Simulation summary

[DFT (r2SCAN)] PdAgAu (I4mm, tetragonal): lightness (L*) = 81, color coordinate a* = 0.00, b* (CIELAB color) = 6, C* value in CIELAB color space = 6
[r²SCAN+rVV10] Ba2NiSbN (P4/mmm, tetragonal): density of electronic states at ε_F = 0.32 per eV per atom
[DFT (r2SCAN)] NiRuAs (F-43m, cubic): unscreened free-electron (Drude) plasma energy = 5.68 eV, energy of the lowest-lying plasmon = 21.16 eV, −ε_1/ε_2 at 633 nm = 0.25, solar absorptance of an opaque sample = 41 %, T_vis of a 10 nm film = 31 %, absorptive part ε_2 of the interband dielectric function averaged from 800 to 2500 nm = 28
[r²SCAN+rVV10 shifted to the HSE06 gap] LaCrTe3 (Pnma, orthorhombic): calculated E_onset − E_g = 0.04 eV, lowest photon energy with direct absorption coefficient α_dir ≥ 10 μm⁻¹ = 0.97 eV, direct absorption coefficient at 589 nm = 35 per μm, maximum theoretical PV efficiency for a 0.5-micrometer-thick absorber (direct absorption only) = 7.0 %
[DFT (r2SCAN)] Pd9SnSb2 (P4/mmm, tetragonal): unscreened free-electron (Drude) plasma energy = 3.81 eV, minimum Drude plasma frequency over polarization directions = 3.26 eV, energy of the lowest-lying plasmon = 13.88 eV, −ε_1/ε_2 at 633 nm = 0.23, solar absorptance of an opaque sample = 38 %, T_vis of a 10 nm film = 17 %
[r²SCAN+rVV10] TlPH2Se2 (C2/m, monoclinic): E_f = -0.20 eV atom⁻¹
[DFT (r2SCAN)] V2Ru3Ir (P2/m, monoclinic): ε_2^inter(3 eV) = 33, ε_2^inter(5 eV) = 9.7
[r²SCAN+rVV10] titanium azide trichloride (P-1, triclinic): electron effective mass at 15° from [101] = 6.3 m_e, electron effective mass at 6° from [10−1] = 12 m_e